* interstitial O near the interfaces of the HfO2/SiO2/Si(110) structure, 1.6 Å into the amorphous HfO2 from interface 3, the second interface of SiO2 with HfO2, bonded to 2 Hf + 1 O at charge 0, bonded to 3 Hf at charge -2: HSE06 (remark: one site in one model; a metastable level; its depth differs with its charge; this method missed its lab check) transition level above valence band of Si (0/-1) 0.04 eV, transition level below conduction band of Si (0/-1) 1.08 eV, transition level above valence band of amorphous HfO2 (0/-1) 2.68 eV, transition level below conduction band of amorphous HfO2 (0/-1) 2.88 eV, transition level above valence band of amorphous SiO2 (0/-1) 3.29 eV, transition level below conduction band of amorphous SiO2 (0/-1) 4.19 eV
* regular Si-Si bond + N near the SiO2/Si(001) interface (model 3), located in Si, interface 1 at a distance of 1.6 Å: TASK (remark: one site in one model; a metastable level in HSE06; its rebonding leaves an atom further out short of a bond; the same calculation in HSE06 missed its lab check) transition level above valence band of Si (0/-1) 0.60 eV
* O_i in the interfacial region of HfO2 on Si(001), 0.9 Å into the amorphous HfO2 from interface 2, the lower (001) face of Si against HfO2, bonded to 1 Hf + 1 Si at charge 0, bonded to 1 Hf + 1 Si at charge -2: TASK (remark: one site in one model; one charge is only metastable; its rebonding leaves an atom further out short of a bond; the same calculation in HSE06 missed its lab check) transition level above valence band of Si (-1/-2) -0.41 eV
* silicon vacancy close to the Si(001)/Si2N2O interface, located in Si, interface 1 at a distance of 3.5 Å: HISS (remark: one site in one model; a nearby site is lower; a lower state of another sort isn't counted; a broken-symmetry spin state; the same calculation in HSE06 missed its lab check) transition level above valence band of Si (0/-1) 1.07 eV